Computed values

formula & space group & case & method & remark & net spin moment [μB/atom] & experimental value \\
\hline
orthorhombic Mn₃Ga₂Al & Cmmm & - & mBEEF & - & 1.40 & - \\
tetragonal FeSnSi & I4/mmm & - & GAM & - & 0.39 & - \\
cubic VRuIrGa & F-43m & - & r²SCAN+SOC & - & 0.25 & - \\
monoclinic Cu₂CrInO₄ & C2/m & - & TM & not the ground state & 0.00 & - \\
monoclinic CoNi₃Cu₂ & P2/m & - & MS-B86bl & - & 0.58 & - \\
CaCuF6 & R-3 & +1.6% biaxial strain in the (0001) plane, other dimensions held & DFT (PBEsol) & - & 0.12 & - \\
Ba2Er2O5 & C2/m & +0.75% biaxial strain in the (010) plane & r2SCAN meta-GGA & - & 0.67 & - \\
FeNi2Se4 & C2/m & - & r²SCAN+SOC & doubtful & 0.24 & - \\
Ce3GaN & Pm-3m & - & HSE06 hybrid DFT & - & 0.62 & - \\
cubic Mn₂CoAl & F-43m & +0.5% [001] uniaxial strain & HLE17 & - & 2.07 & unstrained Mn2CoAl (inverse Heusler, F-43m): saturation moment per atom 0.487 μB (arc-melted) \\
cubic MnNi₇ & Fm-3m & -2.25% equibiaxial strain in (001), other strain components zero & DFT (PBEsol) & - & 0.94 & - \\
tetragonal BaNi₂Pb₂O₇ & I4/mmm & keeping the BaNi₂Sn₂O₇ lattice & r2SCAN meta-GGA & - & 0.33 & - \\